Simulation summary

Compound  System  Functional  Remark  Standard deviation over sites of the formation energy (charge -1) [eV]
F_i in a-InGaZnO4  EF at the CBM, referenced to ½F2  DD-PBE0  a learned potential made the glass; not checked against measurements  0.24
H_O (one H on an O site) in amorphous In-Ga-Zn oxide with In:Ga:Zn = 1:3:2  n-type limit (EF at the CBM), references ½O2 and ½H2  DD-PBE0  a learned potential made the glass; not checked against measurements; some of its traps are shallow in r2SCAN, and may ionise in a larger cell  0.51